Compound, Space group, System, Method, Remark, Total (electronic + ionic) dielectric constant, experiment
RbHS, Cmcm, +2% biaxial strain in the (001) plane, GGA-PBEsol, -, 7, -
Cs6H4IBr, C2/m, -, r²SCAN, -, 8, -
orthorhombic MgLaNO, No. 26, -, r²SCAN, -, 16, -
cubic MgZn3S4, No. 215, lattice parameters set to Zn3CdS4 values, r²SCAN, -, 8, -
RbAsCl3F, P1, "-4.5% biaxial strain in the (001) plane, other dimensions held", GGA-PBEsol, -, 8, -
orthorhombic CsRbLi2Zn2O4, No. 21, -, GGA-PBEsol, -, 15, -
hexagonal lithium fluoride, No. 194, -, r2SCAN+D3(BJ)-ATM, -, 6, "LiF (Fm-3m): static permittivity 9.27 (298 K, static field)"
titania(B), No. 12, "+1% [010] uniaxial strain, lateral dimensions fixed", r²SCAN, -, 33, unstrained TiO2 (phase not stated): static permittivity 85 (at 10 GHz)
orthorhombic Sn4O2F2IBr, No. 35, -, GGA-PBEsol, -, 64, -
rhombohedral CdAl4Sb4S, No. 160, -, GGA-PBEsol, doubtful, 13, -
tetragonal CsAgMgTe2, No. 119, lattice parameters set to CsAgCdTe2 values, GGA-PBEsol, -, 11, -
rhombohedral KAl2BiO6, No. 146, pressure: 8 GPa, r²SCAN, doubtful, 12, -
gamma-germanium(IV) nitride, No. 227, uniaxial strain ∥ [111]: +3%, r²SCAN, -, 16, "Ge3N4 (amorphous): static permittivity 8 (film, vapor deposited, average over growth temperatures)"
monoclinic Sc2YGaN4, No. 12, lattice parameters set to Sc2InGaN4 values, GGA-PBEsol, doubtful, 84, -
rhombohedral Rb4SeTe, No. 166, "(11-20) biaxial strain, ε = -3.6%", r2SCAN+D4, -, 5, -
rock salt calcia, No. 225, -, PBEsol+D3(BJ), -, 15, "static permittivity 11.8 (ceramic, at 1 MHz)"
Hf3N4, C2/m, "-2.25% biaxial strain in the (001) plane, other dimensions held", r²SCAN, doubtful, 35, "Hf3N4 (amorphous): static permittivity 30 (film, grown by atomic layer deposition)"
rhombohedral RbTlO2, No. 160, -, GGA-PBEsol, doubtful, 14, -
tetragonal lithium indium oxide, No. 122, -, GGA-PBEsol, -, 8, -
tetragonal Cs2HgSe2, No. 139, -, GGA-PBEsol, -, 6, -
Sr2LuAsO6, C2/m, -, r²SCAN, -, 20, -
orthorhombic Be4SO3, No. 38, "(001) biaxial strain, ε = +2%", r²SCAN, -, 10, -
ilmenite-type ZnGeO3, R-3, +1.2% biaxial strain in the (0001) plane, r²SCAN, -, 15, -
rhombohedral LiNa2BiCl6, No. 146, -, r²SCAN, -, 14, -
monoclinic Sr4P2ClBr, No. 10, -, GAM, -, 15, -
monoclinic Cs2ZrBr5Cl, No. 8, -, GGA-PBEsol, -, 9, -
trigonal CsYS2O8, No. 164, lattice parameters set to CsScS2O8 values, r2SCAN+D3(BJ)-ATM, -, 6, -
monoclinic KBiO2, No. 15, -, r²SCAN, -, 12, -
monoclinic Sr2K3TlO4, No. 8, -, r2SCAN+D3(BJ), -, 11, -
Na2SiSeO6, R3, "+2.25% biaxial strain in the (11-20) plane, other dimensions held", GGA-PBEsol, -, 9, -
hexagonal lanthanum(III) oxide, -, uniaxial strain ∥ [11-20]: +3%, PBEsol+D3(BJ), -, 25, "unstrained La2O3 (hexagonal, P-3m1): static permittivity 30"
monoclinic Ca6SeSTe4, No. 12, lattice parameters set to Sr6SeSTe4 values, r²SCAN, -, 22, -